- zinc-blende GaP (space group F-43m), Cu on Ga's site, charge -2, no free-carrier scattering, 1e20 defects/cm³: HSE06 (partly with r2SCAN force constants) + T-matrix and Boltzmann transport (remark: the same calculation in r2SCAN missed its lab check on dopants that give free carriers; the defect's scattering is probably a little low; the change in the bonds probably reaches beyond the atoms calculated) phonon heat conductivity at a temperature of 200 K 124 W/mK, phonon heat conductivity at a temperature of 400 K 61.6 W/mK, phonon heat conductivity at a temperature of 600 K 40.0 W/mK
- InP, fluorine-on-phosphorus substitution (F_{P}), charge +2, F relaxed off the site, no free-carrier scattering, 1e20 defects/cm³: r2SCAN + T-matrix and Boltzmann transport (remark: this method missed its lab check on dopants that give free carriers; the defect's scattering is probably a little low; rough, as a distortion around the defect is nearly unstable) phonon heat conductivity at a temperature of 200 K 17.5 W/mK, phonon heat conductivity at a temperature of 400 K 11.2 W/mK, phonon heat conductivity at a temperature of 600 K 8.39 W/mK
- MgO, lead-on-magnesium substitution (Pb_{Mg}), neutral, 1e20 defects/cm³: HSE06 (partly with r2SCAN force constants) + T-matrix and Boltzmann transport (remark: the same calculation in r2SCAN missed its lab check) phonon heat conductivity at a temperature of 200 K 44.5 W/mK, phonon heat conductivity at a temperature of 400 K 27.1 W/mK, phonon heat conductivity at a temperature of 600 K 18.7 W/mK
- α-Al2O3 (space group R-3c), interstitial P, charge +3, no free-carrier scattering, 1e20 defects/cm³, averaged over directions: PBEsol (partly with r2SCAN force constants) + T-matrix and Boltzmann transport (remark: the same calculation in r2SCAN missed its lab check on dopants that give free carriers; the defect's scattering is probably a little low) phonon heat conductivity at a temperature of 200 K 42.0 W/mK, phonon heat conductivity at a temperature of 400 K 19.3 W/mK, phonon heat conductivity at a temperature of 600 K 13.4 W/mK
- monoclinic O2Zr (space group P21/c, No. 14), indium-on-zirconium substitution (In_{Zr}), charge -1, no free-carrier scattering, 1e20 defects/cm³, averaged over directions: PBEsol (partly with r2SCAN force constants) + T-matrix and Boltzmann transport (remark: the same calculation in r2SCAN missed its lab check on dopants that give free carriers; the defect's scattering is probably a little low; the host's anharmonic force constants fit less well than usual) phonon heat conductivity at a temperature of 200 K 15.7 W/mK, phonon heat conductivity at a temperature of 400 K 7.55 W/mK, phonon heat conductivity at a temperature of 600 K 5.23 W/mK
- β-N4Si3 (space group P63/m, No. 176), V_N, 6h N site, charge +1, no free-carrier scattering, 1e20 defects/cm³, averaged over directions: PBEsol (partly with r2SCAN force constants) + T-matrix and Boltzmann transport (remark: the same calculation in r2SCAN missed its lab check on dopants that give free carriers; the defect's scattering is probably a little low; this method makes the pure crystal's conductivity far too high; a lower structure may have been missed; this charge state may not be the stable one) phonon heat conductivity at a temperature of 200 K 94.2 W/mK, phonon heat conductivity at a temperature of 400 K 56.2 W/mK, phonon heat conductivity at a temperature of 600 K 40.7 W/mK
- cubic BAs (space group F-43m), N on As's site, neutral, 1e20 defects/cm³: PBEsol (partly with r2SCAN force constants) + T-matrix and Boltzmann transport (remark: the same calculation in r2SCAN missed its lab check) phonon heat conductivity at a temperature of 200 K 299 W/mK, phonon heat conductivity at a temperature of 400 K 176 W/mK, phonon heat conductivity at a temperature of 600 K 134 W/mK
- zinc-blende BP, arsenic-on-phosphorus substitution (As_{P}), neutral, 1e20 defects/cm³: PBEsol (partly with r2SCAN force constants) + T-matrix and Boltzmann transport (remark: the same calculation in r2SCAN missed its lab check) phonon heat conductivity at a temperature of 200 K 338 W/mK, phonon heat conductivity at a temperature of 400 K 152 W/mK, phonon heat conductivity at a temperature of 600 K 105 W/mK